When rhombohedral Sn2ZrSe6 (space group R-3) is calculated with r²SCAN+D3(BJ), the theoretical density is 5.591 g/cm³, the mean NN distance is 2.710 angstrom, the a-axis lattice constant is 6.632 angstrom, the lattice constant c is 18.77 angstrom and the average nearest-neighbor distance at the 6-coordinate Zr site is 2.722 angstrom.

We ran r²SCAN on orthorhombic IrB (space group Immm) and found that its theoretical density is 15.22 g/cm³, its mean NN distance is 1.955 angstrom, its a-axis lattice constant is 3.253 angstrom, its cell parameter along the b axis is 4.969 angstrom, its lattice constant c is 5.481 angstrom and its average nearest-neighbor distance at the 6-coordinate Ir site is 2.232 angstrom.

When trigonal CdS (space group P3221) is calculated with rVV10, the theoretical density is 5.310 g/cm³, the mean NN distance is 2.561 angstrom, the a-axis lattice constant is 4.028 angstrom, the lattice constant c is 9.646 angstrom and the average nearest-neighbor distance at the 2-coordinate Cd site is 2.561 angstrom. Experimentally, CdS (P63mc) has a density of 4.84 g/cm³ (300 K).

We ran GGA-PBEsol on trigonal Sc3MnPb2 (space group P-3m1) and found that its theoretical density is 7.873 g/cm³, its mean NN distance is 2.943 angstrom, its a-axis lattice constant is 4.931 angstrom, its lattice constant c is 6.052 angstrom, its mean interatomic distance between scandium and its 11 nearest neighbouring atoms is 3.139 angstrom and its mean interatomic distance between manganese and its 11 nearest neighbouring atoms is 3.134 angstrom.

When cubic TiCoAgCu (space group F-43m) is calculated with r²SCAN, the theoretical density is 8.265 g/cm³, the mean NN distance is 2.628 angstrom, the a-axis lattice constant is 6.069 angstrom and the average nearest-neighbor distance at the 8-coordinate Ag site is 2.628 angstrom.

When BaZrN2 (space group I-42d) is calculated with r²SCAN, the theoretical density is 5.481 g/cm³, the mean NN distance is 2.250 angstrom, the a-axis lattice constant is 6.006 angstrom, the lattice constant c is 8.621 angstrom and the average nearest-neighbor distance at the 4-coordinate Zr site is 2.079 angstrom.

When monoclinic SrZn2PbTeSe3 (space group Pm) is calculated with HSE06, the theoretical density is 5.629 g/cm³, the mean NN distance is 2.586 angstrom, the a-axis lattice constant is 7.267 angstrom, the cell parameter along the b axis is 4.306 angstrom, the lattice constant c is 7.449 angstrom and the conventional-cell β is 90.05 °.

When monoclinic SrCaZnS3 (space group C2/c) is calculated with GGA-PBEsol, the theoretical density is 3.694 g/cm³, the mean NN distance is 2.611 angstrom, the a-axis lattice constant is 6.920 angstrom, the cell parameter along the b axis is 11.68 angstrom, the lattice constant c is 6.900 angstrom and the conventional-cell β is 111.1 °.

We ran r²SCAN on monoclinic Cd2Sn2As2BiSb (space group C2) and found that its theoretical density is 6.079 g/cm³, its mean NN distance is 2.712 angstrom, its a-axis lattice constant is 14.21 angstrom, its cell parameter along the b axis is 6.302 angstrom, its lattice constant c is 6.456 angstrom and its conventional-cell β is 117.0 °.

When NdTeSe2O (space group P4/nmm) is calculated with GGA-PBEsol, the theoretical density is 6.719 g/cm³, the mean NN distance is 2.536 angstrom, the a-axis lattice constant is 4.049 angstrom, the lattice constant c is 13.44 angstrom and the average nearest-neighbor distance at the 4-coordinate Nd site is 2.326 angstrom.

When tetragonal FeGa2Se4 (space group I-4) is calculated with GGA-PBEsol, the theoretical density is 5.196 g/cm³, the mean NN distance is 2.404 angstrom, the a-axis lattice constant is 5.505 angstrom, the lattice constant c is 10.78 angstrom and the average nearest-neighbor distance at the 4-coordinate Fe site is 2.393 angstrom.

When CaTe (space group P63/mmc) is calculated with r²SCAN, the theoretical density is 3.478 g/cm³, the mean NN distance is 3.120 angstrom and the mean interatomic distance between calcium and its 4 nearest neighbouring atoms is 3.131 angstrom. Experimentally, CaTe (B1, Fm-3m) has a density of 4.33 g/cm³.

When tetragonal TaCuGe (space group P4/nmm) is calculated with r²SCAN, the theoretical density is 12.04 g/cm³, the mean NN distance is 2.501 angstrom, the a-axis lattice constant is 3.592 angstrom, the lattice constant c is 6.777 angstrom and the average nearest-neighbor distance at the 9-coordinate Ta site is 2.852 angstrom.

We ran r²SCAN on tetragonal RuCuAl (space group I4mm) and found that its theoretical density is 8.197 g/cm³, its mean NN distance is 2.539 angstrom, its a-axis lattice constant is 2.994 angstrom, its lattice constant c is 8.661 angstrom and its average nearest-neighbor distance at the 12-coordinate Ru site is 2.691 angstrom.

We ran r²SCAN on chalcopyrite CdGeAs2 (space group I-42d) and found that its theoretical density is 5.504 g/cm³, its mean NN distance is 2.496 angstrom, its a-axis lattice constant is 5.981 angstrom, its lattice constant c is 11.30 angstrom and its average nearest-neighbor distance at the 4-coordinate Cd site is 2.647 angstrom. In experiments on CdGeAs2 (I-42d), the density is 5.61 g/cm³ (298 K, pycnometry) and a = 5.943, c = 11.217 Å (chalcopyrite, 298 K).

We ran GGA-PBEsol on Fr2Na3I2Cl3 (space group Cm) and found that its theoretical density is 4.081 g/cm³, its mean NN distance is 2.935 angstrom, its a-axis lattice constant is 16.05 angstrom, its cell parameter along the b axis is 4.682 angstrom, its lattice constant c is 10.99 angstrom and its conventional-cell β is 120.5 °.

We ran r²SCAN on monoclinic GaAl4As2N3 (space group C2) and found that its theoretical density is 4.242 g/cm³, its mean NN distance is 2.024 angstrom, its a-axis lattice constant is 10.73 angstrom, its cell parameter along the b axis is 4.872 angstrom, its lattice constant c is 7.699 angstrom and its conventional-cell β is 134.0 °.

When hexagonal HfGe (space group P63/mmc) (input structure: wurtzite (B4)) is calculated with r²SCAN, the theoretical density is 8.523 g/cm³, the mean NN distance is 2.655 angstrom, the a-axis lattice constant is 4.613 angstrom, the lattice constant c is 5.309 angstrom and the min. NN distance for Hf is 2.655 angstrom.

We ran r²SCAN on trigonal Ge3C (space group P3m1) and found that its theoretical density is 5.570 g/cm³, its mean NN distance is 2.127 angstrom, its a-axis lattice constant is 3.604 angstrom, its lattice constant c is 6.092 angstrom and its average nearest-neighbor distance at the 4-coordinate C site is 2.124 angstrom.

We ran GGA-PBEsol on monoclinic In4SnGe3Bi4 (space group Cm) and found that its theoretical density is 8.787 g/cm³, its mean NN distance is 3.078 angstrom, its a-axis lattice constant is 9.948 angstrom, its cell parameter along the b axis is 9.953 angstrom, its lattice constant c is 6.700 angstrom and its conventional-cell β is 111.6 °.

When Pt2Si2S3O3 (space group Cm) is calculated with r²SCAN+rVV10, the theoretical density is 5.989 g/cm³, the mean NN distance is 1.896 angstrom, the a-axis lattice constant is 12.51 angstrom, the cell parameter along the b axis is 3.165 angstrom, the lattice constant c is 8.719 angstrom and the conventional-cell β is 108.5 °.

We ran r²SCAN on orthorhombic Pd3Zn2Al (space group Cmmm) and found that its theoretical density is 9.412 g/cm³, its mean NN distance is 2.609 angstrom, its a-axis lattice constant is 4.340 angstrom, its cell parameter along the b axis is 13.02 angstrom, its lattice constant c is 2.980 angstrom and its average nearest-neighbor distance at the 8-coordinate Pd site is 2.632 angstrom.

We ran r²SCAN on tetragonal K6Au4BrCl (space group I4/mmm) and found that its theoretical density is 5.247 g/cm³, its mean NN distance is 3.362 angstrom, its a-axis lattice constant is 5.508 angstrom, its lattice constant c is 23.73 angstrom and its mean interatomic distance between potassium and its 8 nearest neighbouring atoms is 3.391 angstrom.

We ran r²SCAN on cubic Ba2MnTeO6 (space group Fm-3m) (remark: not the ground state) and found that its theoretical density is 6.607 g/cm³ and its a-axis lattice constant is 8.223 angstrom. Measurements on Ba2MnTeO6 (Fm-3m) find a = 8.19 Å (cubic ordered perovskite).